According to r²SCAN, a Si dangling bond (Si₂Ge back-bonds) near the interface of HfO₂/SiO₂ with Si₀.₅Ge₀.₅(001) strained to the Si lattice (0.6 Å into the Si0.5Ge0.5 from interface 4, the lower (001) face of Si0.5Ge0.5 against SiO2, total charge +1, reaction: Si-H + H on an anion → bare Si + H2) (remark: one path at one site in one model; the reactants have a lower arrangement; the same calculation in HSE06 missed its lab check) has an energy of the initial state relative to the neutral dangling bond alone, H2 in the gas and a hole at the valence edge of Si0.5Ge0.5 of 0.09 eV.